r2SCAN meta-GGA gives vacancy-mediated Ti diffusion in divanadium nitride (space group P-31m) (on V's site, paired with a vacancy of V) (remark: not checked against measurements) a solute-vacancy binding energy (positive if they attract) of 0.01 eV.
PBEsol on r²SCAN geometries predicts that vacancy-mediated Ti diffusion in Ni2Al3 (space group P-3m1) (on Al's site, paired with a vacancy of Al) (remark: not checked against measurements) has a solute-vacancy binding energy (positive if they attract) of 0.19 eV.
PBEsol on r²SCAN geometries gives vacancy-mediated La diffusion in hafnium nitride (space group Fm-3m) (on Hf's site, paired with a vacancy of Hf) (remark: not checked against measurements) a solute-vacancy binding energy (positive if they attract) of 0.03 eV.
RPBE on r²SCAN geometries predicts that vacancy-mediated Fe diffusion in zirconium carbide (space group Fm-3m) (on Zr's site, paired with a vacancy of Zr) (remark: not checked against measurements) has a solute-vacancy binding energy (positive if they attract) of 2.04 eV.
PBEsol on r²SCAN geometries predicts that vacancy-mediated Zr diffusion in rhodium aluminide (space group Pm-3m) (on Rh's site, paired with a vacancy of Rh) (remark: not checked against measurements; may not be converged with the cell's size) has a solute-vacancy binding energy (positive if they attract) of 0.30 eV.
RPBE on r²SCAN geometries predicts that vacancy-mediated Cu diffusion in zirconium disilicide (space group Cmcm) (on Si's site, paired with a vacancy of Si, axes c < a < b) (remark: not checked against measurements) has a solute-vacancy binding energy (positive if they attract) of -0.24 eV.
r2SCAN meta-GGA gives Fe migration by the vacancy mechanism in NbN (space group P-6m2) (on Nb's site, paired with a vacancy of Nb) (remark: not checked against measurements) a solute-vacancy binding energy (positive if they attract) of 0.18 eV.
r2SCAN meta-GGA gives vacancy-mediated Pd diffusion in tungsten carbide (space group P-6m2) (on C's site, paired with a vacancy of C) (remark: not checked against measurements; the host rearranges differently round the pair and the lone vacancy) a solute-vacancy binding energy (positive if they attract) of 0.72 eV.
r2SCAN meta-GGA gives vacancy-mediated Rh diffusion in ruthenium aluminide (space group Pm-3m) (on Al's site, paired with a vacancy of Al) (remark: not checked against measurements; a lower, disordered structure isn't counted; the vacancy wasn't relaxed in its final electronic state; in the lowest pair an atom of Ru has filled the Al vacancy and left its own site empty) a solute-vacancy binding energy (positive if they attract) of 0.75 eV.
RPBE on r²SCAN geometries predicts that vacancy-mediated Mo diffusion in titanium silicon carbide (space group P63/mmc) (on Si's site, paired with a vacancy of Si) (remark: not checked against measurements) has a solute-vacancy binding energy (positive if they attract) of -0.02 eV.
optB86b-vdW on r²SCAN geometries predicts that vacancy-mediated Cd diffusion in tantalum nitride (space group P-6m2) (on Ta's site, paired with a vacancy of Ta) (remark: not checked against measurements) has a solute-vacancy binding energy (positive if they attract) of 0.74 eV.
r2SCAN meta-GGA gives vacancy-mediated Sn diffusion in Ru2Al3 (space group I4/mmm) (on Al's site, paired with a vacancy of Al) (remark: not checked against measurements) a solute-vacancy binding energy (positive if they attract) of 0.48 eV.
optB86b-vdW on r²SCAN geometries gives vacancy-mediated Rh diffusion in IrAl (space group Pm-3m) (on Al's site, paired with a vacancy of Al) (remark: not checked against measurements; may not be converged with the cell's size) a solute-vacancy binding energy (positive if they attract) of -0.20 eV.
r2SCAN meta-GGA predicts that vacancy-mediated W diffusion in tantalum diboride (space group P6/mmm) (on Ta's site, paired with a vacancy of Ta) (remark: not checked against measurements; the ideal crystal is unstable in this method) has a solute-vacancy binding energy (positive if they attract) of 0.12 eV.
RPBE on r²SCAN geometries predicts that Nb migration by the vacancy mechanism in WSi2 (space group I4/mmm) (on W's site, paired with a vacancy of W) (remark: not checked against measurements; may not be converged with the cell's size; a structure wasn't relaxed in its final electronic state) has a solute-vacancy binding energy (positive if they attract) of 0.00 eV.
RPBE on r²SCAN geometries gives vacancy-mediated Na diffusion in diniobium nitride (space group P-31m) (on Nb's site, paired with a vacancy of Nb) (remark: not checked against measurements) a solute-vacancy binding energy (positive if they attract) of 0.40 eV.
r2SCAN meta-GGA predicts that Re migration by the vacancy mechanism in ScAl (space group Pm-3m) (on Al's site, paired with a vacancy of Al) (remark: not checked against measurements) has a solute-vacancy binding energy (positive if they attract) of -0.06 eV.
PBEsol on r²SCAN geometries gives vacancy-mediated Os diffusion in titanium disilicide (space group Cmcm) (on Ti's site, paired with a vacancy of Ti, axes a < c < b) (remark: not checked against measurements) a solute-vacancy binding energy (positive if they attract) of 0.20 eV.
r2SCAN meta-GGA gives Sb migration by the vacancy mechanism in HfC (space group Fm-3m) (on Hf's site, paired with a vacancy of Hf) (remark: not checked against measurements) a solute-vacancy binding energy (positive if they attract) of 1.94 eV.
RPBE on r²SCAN geometries gives vacancy-mediated Mg diffusion in iridium oxide (space group P42/mnm) (on Ir's site, paired with a vacancy of Ir) (remark: not checked against measurements; a structure wasn't relaxed in its final electronic state) a solute-vacancy binding energy (positive if they attract) of 0.02 eV.
RPBE on r²SCAN geometries gives vacancy-mediated Rh diffusion in nickel monosilicide (space group Pnma) (on Ni's site, paired with a vacancy of Ni, axes b < a < c) (remark: not checked against measurements) a solute-vacancy binding energy (positive if they attract) of 0.03 eV.
r2SCAN meta-GGA gives vacancy-mediated Mg diffusion in trinickel silicide (space group Pm-3m) (on Ni's site, paired with a vacancy of Ni) (remark: not checked against measurements) a solute-vacancy binding energy (positive if they attract) of 0.26 eV.
RPBE on r²SCAN geometries gives vacancy-mediated Y diffusion in niobium disilicide (space group P6222) (on Nb's site, paired with a vacancy of Nb) (remark: not checked against measurements) a solute-vacancy binding energy (positive if they attract) of 0.24 eV.
PBEsol on r²SCAN geometries predicts that vacancy-mediated Os diffusion in molybdenum monocarbide (space group P-6m2) (on Mo's site, paired with a vacancy of Mo) (remark: not checked against measurements) has a solute-vacancy binding energy (positive if they attract) of 0.28 eV.
PBEsol on r²SCAN geometries gives vacancy-mediated Zn diffusion in OsAl (space group Pm-3m) (on Os's site, paired with a vacancy of Os) (remark: not checked against measurements) a solute-vacancy binding energy (positive if they attract) of 0.27 eV.
r2SCAN meta-GGA predicts that vacancy-mediated Ti diffusion in vanadium aluminum carbide (space group P63/mmc) (on Al's site, paired with a vacancy of Al) (remark: not checked against measurements) has a solute-vacancy binding energy (positive if they attract) of -0.01 eV.
PBEsol on r²SCAN geometries gives Y migration by the vacancy mechanism in Mo3Si (space group Pm-3n) (on Mo's site, paired with a vacancy of Mo) (remark: not checked against measurements) a solute-vacancy binding energy (positive if they attract) of 1.69 eV.
optB86b-vdW on r²SCAN geometries predicts that vacancy-mediated vanadium diffusion in ditungsten carbide (space group P-31m) (on W's site, paired with a vacancy of W) (remark: not checked against measurements) has a solute-vacancy binding energy (positive if they attract) of -0.02 eV.
r2SCAN meta-GGA predicts that vacancy-mediated Si diffusion in RuTi (space group Pm-3m) (on Ti's site, paired with a vacancy of Ti) (remark: not checked against measurements) has a solute-vacancy binding energy (positive if they attract) of -0.02 eV.
r2SCAN meta-GGA predicts that vacancy-mediated Cr diffusion in vanadium nitride (space group P-6m2) (on V's site, paired with a vacancy of V) (remark: not checked against measurements) has a solute-vacancy binding energy (positive if they attract) of 0.03 eV.
optB86b-vdW on r²SCAN geometries gives Zr migration by the vacancy mechanism in TaSi2 (space group P6222) (on Ta's site, paired with a vacancy of Ta) (remark: not checked against measurements) a solute-vacancy binding energy (positive if they attract) of 0.10 eV.
r2SCAN meta-GGA gives vacancy-mediated Co diffusion in nickel disilicide (space group Fm-3m) (starting from Co on Si's site and a vacancy of Si, whose lowest pair has Co moved to Ni's site) (remark: not checked against measurements; the host rearranges differently round the pair and the lone vacancy) a solute-vacancy binding energy (positive if they attract) of 0.77 eV.